crystal & system & method & remark & result \\
\hline
chd adsorbed on Si-terminated hexagonal MoSi2(10-11) & chd: 1,3-cyclohexadiene & rev-vdW-DF2 & - & zero-point energy change on adsorption (ΔZPE) 0.04 eV; net QTAIM charge on the adsorbate -1.10 e; work function change upon adsorption at one adsorbate per 1.07 nm² -0.58 eV; largest harmonic frequency of the adsorbed species 3064 cm^-1 \\
ScCp2Cl adsorbed on Al/Sc-terminated Al3Sc(111) & - & rev-vdW-DF2 & - & zero-point energy change on adsorption (ΔZPE) 0.01 eV; net QTAIM charge on the adsorbate -0.22 e; work function change upon adsorption at one adsorbate per 2.03 nm² -0.32 eV; largest harmonic frequency of the adsorbed species 3153 cm^-1 \\
AlHCl$_{2}$ on the mixed aluminum/nickel-terminated NiAl (110) surface & - & rev-vdW-DF2 & - & zero-point energy change on adsorption (ΔZPE) 0.02 eV; net QTAIM charge on the adsorbate -0.01 e; work function change upon adsorption at one adsorbate per 0.94 nm² 0.46 eV; largest harmonic frequency of the adsorbed species 1628 cm^-1 \\
Ni(111) with adsorbed CH$_{3}$CH$_{2}$CH$_{2}$CH$_{3}$ & - & rev-vdW-DF2 & - & zero-point energy change on adsorption (ΔZPE) -0.03 eV; net QTAIM charge on the adsorbate -0.04 e; work function change upon adsorption at one adsorbate per 0.85 nm² -0.48 eV; largest harmonic frequency of the adsorbed species 3000 cm^-1 \\
SiCl$_{2}$F$_{2}$ adsorbed on the (111) facet of CoSi$_{2}$ with Si as the terminating layer & - & rev-vdW-DF2 & - & zero-point energy change on adsorption (ΔZPE) 0.02 eV; net QTAIM charge on the adsorbate -0.04 e; work function change upon adsorption at one adsorbate per 1.12 nm² 0.04 eV; largest harmonic frequency of the adsorbed species 943 cm^-1 \\
Co(0001) with adsorbed CHCCHO & - & rev-vdW-DF2 & - & zero-point energy change on adsorption (ΔZPE) 0.03 eV; net QTAIM charge on the adsorbate -1.14 e; work function change upon adsorption at one adsorbate per 0.85 nm² -0.50 eV; largest harmonic frequency of the adsorbed species 3030 cm^-1 \\
SiBr$_{3}$CH$_{3}$/TiSi(210) (Si termination, lattice parameters b < c < a) & - & rev-vdW-DF2 & - & zero-point energy change on adsorption (ΔZPE) 0 eV; net QTAIM charge on the adsorbate -0.09 e; work function change upon adsorption at one adsorbate per 0.97 nm² -0.57 eV; largest harmonic frequency of the adsorbed species 3031 cm^-1 \\
AlH$_{2}$I on the mixed aluminum/cobalt-terminated CoAl (110) surface & - & rev-vdW-DF2 & some starts fell apart, so it may be short-lived & zero-point energy change on adsorption (ΔZPE) 0 eV; net QTAIM charge on the adsorbate 0.34 e; work function change upon adsorption at one adsorbate per 0.91 nm² 0.04 eV; largest harmonic frequency of the adsorbed species 1775 cm^-1 \\